First-principles data

| Formula | Space group | Case | Method | Result | experiment |
|---|---|---|---|---|---|
| PdSn2 | Fm-3m | - | r²SCAN | lattice constant a 6.482 Å; density 8.386 g/cm³; mean distance to the nearest neighbour 2.807 Å; mean distance from Sn to its 4 nearest neighbours 2.807 Å | - |
| Ba3Hf2ZrO9 | P-3m1 | - | HSE06 | lattice constant a 5.912 Å; lattice constant c 7.241 Å; density 7.607 g/cm³; mean distance to the nearest neighbour 2.262 Å | - |
| MgInAlSe4 | I-4 | - | r²SCAN | lattice constant a 5.929 Å; lattice constant c 10.94 Å; density 4.160 g/cm³; mean distance to the nearest neighbour 2.453 Å; shortest distance from In to its first shell of neighbours 2.602 Å; longest distance from In to its first shell of neighbours 2.602 Å | - |
| HfNb2O7 | Pa-3 | at 2 GPa | r²SCAN | lattice constant a 9.052 Å; density 4.266 g/cm³; mean distance to the nearest neighbour 1.849 Å; shortest distance from Hf to its first shell of neighbours 2.054 Å; longest distance from Hf to its first shell of neighbours 2.054 Å; change in volume -4.612 % | - |
| La2Ir | Pnnm | - | r²SCAN | lattice constant a 6.815 Å; lattice constant b 6.867 Å; lattice constant c 4.319 Å; density 7.724 g/cm³; mean distance to the nearest neighbour 2.857 Å | - |
| CaGe4O9 | C2 | +0.5% biaxial strain parallel to (010) | r²SCAN | lattice constant a 7.244 Å; lattice constant b 11.07 Å; lattice constant c 4.739 Å; density 4.621 g/cm³; mean distance to the nearest neighbour 1.804 Å; shortest distance from Ca to its first shell of neighbours 2.385 Å | unstrained CaGe4O9 (hexagonal): density = 4.61 g/cm³ |
| SnHfSiGeO7 | P1 | - | r²SCAN | lattice constant a 4.751 Å; lattice constant b 5.593 Å; lattice constant c 5.629 Å; density 5.874 g/cm³; mean distance to the nearest neighbour 1.765 Å; shortest distance from O to its first shell of neighbours 1.628 Å | - |
| Ba2BiNbO6 | R-3 | +1% biaxial strain parallel to (0001) | r²SCAN | lattice constant a 6.156 Å; lattice constant c 14.57 Å; density 7.005 g/cm³; mean distance to the nearest neighbour 2.188 Å; shortest distance from O to its first shell of neighbours 2.003 Å; longest distance from O to its first shell of neighbours 2.003 Å | - |
| D022 TaAl3 | I4/mmm | - | r²SCAN | lattice constant a 3.836 Å; lattice constant c 8.504 Å; density 6.951 g/cm³; mean distance to the nearest neighbour 2.712 Å; shortest distance from Al to its first shell of neighbours 2.712 Å; longest distance from Al to its first shell of neighbours 2.863 Å | a = 3.84 Å (tI8), density = 7.02 g/cm³ (298 K) |
| alpha-MgH2 | P42/mnm | at 1.5 GPa | r²SCAN | lattice constant a 4.424 Å; lattice constant c 2.973 Å; density 1.502 g/cm³; mean distance to the nearest neighbour 1.905 Å; shortest distance from Mg to its first shell of neighbours 1.905 Å; longest distance from Mg to its first shell of neighbours 1.925 Å | MgH2 (P42/mnm) at ambient pressure: density = 1.4 g/cm³; MgH2 (α, rutile, P42/mnm) at ambient pressure: a = 4.501, c = 3.01 Å |
| NaCuS | P-6m2 | - | r²SCAN | lattice constant a 3.883 Å; lattice constant c 4.119 Å; density 3.661 g/cm³; mean distance to the nearest neighbour 2.509 Å | - |
| purple plague (AuAl2) | Fm-3m | -1.5% biaxial strain parallel to (111) | r²SCAN | lattice constant a 5.980 Å; density 7.797 g/cm³; mean distance to the nearest neighbour 2.584 Å; shortest distance from Al to its first shell of neighbours 2.584 Å; longest distance from Al to its first shell of neighbours 2.606 Å; strain normal to the (111) plane 1.476 % | unstrained AuAl2 (C1, Fm-3m): density = 7.5 g/cm³; unstrained AuAl2 (fluorite, Fm-3m): a = 5.998 Å |
| NiMoO3 | R-3 | -2% biaxial strain in the (0001) plane | r²SCAN | lattice constant a 4.768 Å; lattice constant c 15.14 Å; density 6.772 g/cm³; mean distance to the nearest neighbour 1.951 Å; shortest distance from Ni to its first shell of neighbours 1.942 Å; longest distance from Ni to its first shell of neighbours 2.096 Å | - |
| Rb2ZnGeTe4 | I-42m | - | HSE06 | lattice constant a 8.900 Å; lattice constant c 7.108 Å; density 4.833 g/cm³; mean distance to the nearest neighbour 2.856 Å | - |
| Hg2PdCu3 | P-3m1 | - | r²SCAN | lattice constant a 4.383 Å; lattice constant c 5.426 Å; density 12.85 g/cm³; mean distance to the nearest neighbour 2.656 Å | - |
| Ta4CoSi | I422 | +0.8% axial strain in the [110] direction | r²SCAN | lattice constant a 6.173 Å; lattice constant c 4.962 Å; density 14.24 g/cm³; mean distance to the nearest neighbour 2.580 Å; shortest distance from Co to its first shell of neighbours 2.481 Å; longest distance from Co to its first shell of neighbours 2.637 Å | - |